Simulation summary

compound & space group & case & theory & remark & result \\
\hline
amorphous InGaZnO4 (cooled at 270 K/ps) & - & O atom (bonded to 4 Zn at 1.95 to 2.02 Å), defect-free, quenched sample 3 & r²SCAN with semicore states & such values missed their lab check; a learned potential made the glass & quadrupole coupling C_Q of ¹⁷O 2.20 MHz \\
α-cristobalite SiO$_2$(101) with single silanols (one OH per surface Si) at 4.9 per nm² & - & reaction O-Hf(MeCp)2(OMe)* + NH3 → O-Hf(MeCp)2(NH2)* + MeOH (co-reactant's ligand exchange; following O-H* + Hf(MeCp)2Me(OMe) → O-Hf(MeCp)2(OMe)* + CH4; the grafted Hf is bonded to one O of the surface), 1.63 nm² cell & HSE06-D3(BJ)//r²SCAN+rVV10 & r2SCAN+rVV10 missed its lab check on barriers; a higher saddle may lie on the way; a lower path may exist & activation barrier (from the adsorbed state) 1.47 eV; transition-state energy (relative to the separated reactants) 0.97 eV; reverse barrier (from an intermediate) 1.03 eV \\
CFCO(a) → CCO(a) + F(a) on the Cu(111) facet & - & - & harmonic transition-state theory on rev-vdW-DF2 & this method missed its lab check on barriers & log10 of the forward rate constant in s⁻¹ (200 °C) 9.9; log10 of the forward rate constant in s⁻¹ (300 °C) 10.5; log10 of the forward rate constant in s⁻¹ (400 °C) 11.0; log10 of the backward rate constant in s⁻¹ (300 °C, per site at unit coverages) -2.5 \\
O2 on S's site in free-standing monolayer 1T-HfS2 & - & - & r²SCAN+rVV10 & depends on the cell's size; one charge is never the lowest in HSE06 (negative U); such values missed their lab check & transition level above valence band (0/-1) 1.66 eV; transition level below conduction band (0/-1) -0.04 eV; transition level relative to the vacuum level (0/-1) -5.04 eV \\
the gas-phase dissociative electron attachment e⁻ + Rh(NH2)3 → Rh(NH2)2 + NH2⁻ & - & - & B2GP-PLYP-D3(BJ)//ωB97X-D3(BJ) & not checked against measurements & thermochemical threshold energy at 0 K 2.40 eV \\
diamond cubic Si & Fd-3m & Te on Si's site next to interstitial O, charge +2, C1 but nearly Cs symmetry, local vibrational mode: the highest of 2, an asymmetric Si-O-Si stretch & r2SCAN meta-GGA & - & share of the mode's kinetic energy (on the defect's O) 0.80; share of the mode's kinetic energy (on a Si 1.59 Å from the defect's O) 0.13; share of the mode's kinetic energy (on a Si 1.63 Å from the defect's O) 0.07; angle of the motion from a ⟨111⟩ direction (for the defect's O) 5 degrees \\
gaseous c-C4F6 & - & name: hexafluorocyclobutene & ωB97X-D3(BJ) & - & zero-point energy 1.119 eV \\
amorphous Ga-Zn oxide (Ga:Zn = 1:2) & - & O atom (bonded to 4 Zn at 1.94 to 2.12 Å), defect-free, quenched sample 1 & r2SCAN meta-GGA & such values missed their lab check; a learned potential made the glass & quadrupole coupling C_Q of ¹⁷O 5.05 MHz; field-gradient asymmetry η 0.22 \\
m-HfO$_2$ & - & Mg dopant on a Hf site, net spin 1 μB at charge +1 and 0 μB at charge 0 & DD-r²SCAN & the same atoms are lower as another defect; the host also self-traps holes; from an extrapolated curve; such barriers missed their lab check, and real ones can be far lower & classical capture barrier from the configuration-coordinate curves (hole capture at charge 0) 0.00 eV; Marcus capture barrier (hole capture at charge 0) 0.01 eV \\
gas-phase reaction e + NiCl$_2$(AsH$_3$) → NiCl(AsH$_3$) + Cl⁺ + 2e & - & - & ωB97M-V//ωB97X-D3(BJ) & not checked against measurements; the double hybrid and the other functionals disagree & thermochemical threshold energy at 0 K 15.95 eV \\
the Al-terminated θ-CuAl2(110) / Si-terminated fluorite CoSi2(111) junction & - & listed from the bottom up, matched at 4:7 surface cells, strained by up to 1.8%, each crystal's close-packed rows turned from the last one's by 9° & r2SCAN meta-GGA & an idealized interface; a lower structure may exist & interlayer spacing (between the lower CuAl2 and the upper CoSi2) 1.73 Å; shortest Al-Si distance (between the lower CuAl2 and the upper CoSi2) 2.53 Å; shortest Al-Co distance (between the lower CuAl2 and the upper CoSi2) 2.28 Å; shortest Cu-Si distance (between the lower CuAl2 and the upper CoSi2) 2.41 Å; shortest Cu-Co distance (between the lower CuAl2 and the upper CoSi2) 2.35 Å \\
tetragonal PbTiO$_3$(001) thin film (space group P4mm) with iridium (001) top and bottom electrodes shorted together & - & 17 cation planes thick, ending in PbO, fcc Ir strained to fit the film, abrupt single-domain model & r²SCAN+rVV10 & not checked against measurements & lower principal strain of the electrode to fit the film (positive if tensile) 0.8 %; higher principal strain of the electrode to fit the film (positive if tensile) 0.8 % \\
beta-N$_4$Si$_3$ & - & defect pair of a N vacancy defect and a C dopant on a N site, in its lowest form at each charge & HSE06 hybrid DFT & not checked against measurements & relaxation volume (charge +2, Fermi level at the valence band top) 9.0 Å³; relaxation volume (charge +2, Fermi level at the conduction band bottom) 13.4 Å³; slope of the formation energy with tensile biaxial strain in the (001) plane (charge +2, Fermi level at the valence band top) -344 meV/%; slope of the formation energy with tensile strain under uniaxial stress along [100] (charge +2, Fermi level at the valence band top, minimum over orientations) -157 meV/%; slope of the formation energy with tensile strain under uniaxial stress along [100] (charge +2, Fermi level at the valence band top, maximum over orientations) -65 meV/% \\
the gas-phase addition MoOF4 + BCl3 → Mo(BCl2O)ClF4 & - & - & PBE0-D3(BJ)//ωB97X-D3(BJ) & not checked against measurements & transition-state enthalpy at 298 K (relative to the separated reactants, singlet path, step 2 of 2) 33.6 kJ/mol \\
hydroxylated α-Al$_2$O$_3$(0001) surface with 15.3 bridging OH groups per nm² & - & band of the bend of OH bonded to two Al (the higher in wavenumber of 2 such; 4 modes per cell) at the reacting site before the step O-H* + Hf(OMe)4 → O-Hf(OMe)3* + MeOH, 1.4 nm² cell & r²SCAN+rVV10 & not checked against measurements & infrared intensity (per cell, field normal to the surface) 36 km/mol \\
amorphous ternary oxide containing indium and zinc in a mole ratio of 1 to 5 & - & Zn atom (neighbours O at 1.92, 1.97, 1.99 and 2.02 Å; nearest metal Zn at 2.71 Å; 2.52 Å from the defect) at interstitial H (charge +1; as a hydroxyl; nearest metals Zn at 2.4 Å, Zn at 2.4 Å, Zn at 2.4 Å, Zn at 2.5 Å and Zn at 2.5 Å) & r²SCAN ΔSCF & not checked against measurements; a learned potential made the glass; without the cell's charged background, about 0.2 eV higher per unit of positive charge & core-level Zn 2p binding-energy shift (relative to its element's mean in the defect-free film) 0.05 eV \\
polar Pca2₁ phase of Hf$_{0.5}$Zr$_{0.5}$O$_2$ with 3.12 cat.% La and 3.12 cat.% Ta & - & stress-free, one quasi-random Hf15Zr15LaTaO64 cell, uniform polarization reversal with the polar and spacer layers swapping roles & DFT (PBEsol) & not checked against measurements & energy of the reversed state relative to the start, with the dopants left in place -0.4 meV per formula unit; spontaneous polarization (half the charge switched along c) 53.3 μC/cm² \\
F on O's site in a stack of amorphous HfO2 between Ti3AlC(001) electrodes & - & 8.6 Å from the electrode's outer plane at interface 1, in the amorphous HfO2, at a site bonded to 3 Hf, 7.2×10¹³ per cm² & r2SCAN meta-GGA & one site in one model & number of Bader electrons that the electrode gains from the defect 0.07; Bader charge of the F atom -0.81 e; length of the F atom's shortest bond, to Hf 2.15 Å \\
free pair of neutral magnesium and bismuth atoms & - & lowest electronic state found & scalar-relativistic r²SCAN & - & energy of the next electron configuration found above the lowest (1.3 Å apart) 0.21 eV; energy of the next electron configuration found above the lowest (1.4 Å apart) 0.04 eV; energy of the next electron configuration found above the lowest (1.5 Å apart) 0.15 eV; energy of the next electron configuration found above the lowest (1.6 Å apart) 0.37 eV; energy of the next electron configuration found above the lowest (1.8 Å apart) 0.87 eV; energy of the next electron configuration found above the lowest (2.2 Å apart) 0.60 eV \\
Al$_3$Sc & Pm$\bar{3}$m & isolated 4.95 nm thick (111) slab, 21 atomic layers, 300 K, current along [10-1] & RPBE on rescaled r²SCAN geometries & not checked against measurements & ballistic conductance per width 25.8 G₀/nm; ballistic conductance per cross-sectional area 0.398 ×10¹⁵ S/m²; ratio to the bulk's ballistic conductance per area 0.709; ratio to the bulk's conductivity (at the same constant relaxation time) 0.530 \\
Fe_Ga with an additional H near the a-SiO$_2$/a-InGaZnO$_4$ interface, model 2 & - & 4.1 Å into the amorphous InGaZnO4 from interface 1 & r2SCAN meta-GGA & one site in one model; not checked against measurements & binding energy (positive if bound) relative to interstitial H 5.0 Å into the amorphous InGaZnO4 (Fermi level at mid-gap of amorphous InGaZnO4) 0.29 eV; binding energy (positive if bound) relative to interstitial H 5.0 Å into the amorphous InGaZnO4 (Fermi level at the CBM of amorphous InGaZnO4) 0.29 eV \\
electron-impact ion-pair formation from gas-phase WOCl$_2$ giving WOCl⁺ and Cl⁻ & - & - & CCSD(T)//ωB97X-D3(BJ) & not checked against measurements; some of this molecule's thresholds have a large triples correction; a ground state's spin is unsure & thermochemical threshold energy at 0 K 9.58 eV \\
a free-standing (0001) film of 6 cation layers cut from wurtzite (P63mc) GaN & - & 2×2 cell, with 3 × (NH2⁻ added on the positive face and H⁺ added on the negative face) per 35 Å² cell & PBEsol on r²SCAN+rVV10 geometries & not checked against measurements & surface energy (mean of both faces, relative to the crystal and free NH3 at 0 K) 0.40 J/m²; energy relative to the bulk wurtzite (P63mc) phase and free NH3 at 0 K 73.7 meV per cation; energy change from the bare film (per pair of charges put on the faces, taking up NH3, negative if favorable) -3.919 eV \\
Ge dangling bond back-bonded to three Ge atoms near the SiO$_2$/Ge(001) interface & - & 0.7 Å into the Ge from interface 1 & HSE06 hybrid DFT & one site in one model; shallow levels aren't counted & stable charge across the gap of Ge -1 e \\